1. oxygen vacancy (V_O) in amorphous indium gallium zinc oxide with In:Ga:Zn = 4:1:1, 23 sampled sites that can trap electrons, Fermi level at the conduction band minimum: DD-PBE0 (remark: a learned potential made the glass; not checked against measurements) proportion of sites with a stable charge of +2 52 %, proportion of sites with a stable charge of 0 48 %